PET-OMat-S (machine-learned potential) gives Al<sub>3</sub>IrRh<sub>2</sub> (C2/m) (-3.6% isotropic strain within the (001) plane) a volume of 13 Å³ per atom.
PBEsol gives CdGeN<sub>2</sub> (R3m) a theoretical band gap of 0.0 eV.
PET-OMAD-S (machine-learned potential) gives AsGa<sub>2</sub>In<sub>2</sub>N<sub>3</sub> (Pm) (uniaxial [100] strain of -0.75%) a volume of 16 Å³ per atom.
HSE06@PBE predicts that GeO<sub>2</sub>Sn (P4mm) has a theoretical smallest direct gap of 1.605 eV.
PBEsol gives Se<sub>4</sub>TiZr (P-4m2) a density of states within about 0.2 eV of the Fermi level of 0.129 states/eV per atom.
PBEsol predicts that AgAu<sub>6</sub>Mg<sub>5</sub> (P3m1) has a density of states within about 0.4 eV of the Fermi level of 0.318 states/eV per atom.
PBE gives TaNb (Pm-3m) a lattice constant a of 3.313 Å, a density of 12.51 g/cm³ and a mean distance to the nearest neighbour of 2.869 Å.
Experiment gives unstrained HfO2 (phase not stated) a band gap of 5.8 eV. PBE gives rutile HfO2 (P42/mnm) (+1.2% biaxial strain in the (001) plane) a theoretical band gap of 3.8 eV.